Calculated properties

- monoclinic Sn2Pb3Si3 (Pm): DFT-PBE density 6.046 g/cm³, average nearest-neighbor distance ⟨d_NN⟩ 2.610 angstrom, cell parameter a 7.828 angstrom, length of lattice vector b 4.475 angstrom, unit cell dimension c 7.866 angstrom, conventional unit cell angle β 109.9 deg
- MoV4Si3 (I4/mcm): DFT-r2SCAN density 6.013 g/cm³, average nearest-neighbor distance ⟨d_NN⟩ 2.442 angstrom, cell parameter a 9.386 angstrom, unit cell dimension c 4.814 angstrom, average nearest-neighbor distance around Mo (CN = 6) 2.520 angstrom
- orthorhombic ordered CdTe0.5Se0.5 (Pmc21): DFT-PBEsol density 5.736 g/cm³, average nearest-neighbor distance ⟨d_NN⟩ 2.686 angstrom, average nearest-neighbor distance around Te (CN = 4) 2.805 angstrom, average nearest-neighbor distance around Se (CN = 4) 2.653 angstrom
- monoclinic ordered Al0.25In0.5Ga0.25N (Pm): DFT-PBE density 5.847 g/cm³, average nearest-neighbor distance ⟨d_NN⟩ 1.982 angstrom, cell parameter a 5.529 angstrom, length of lattice vector b 3.367 angstrom, unit cell dimension c 5.833 angstrom, conventional unit cell angle β 90.04 deg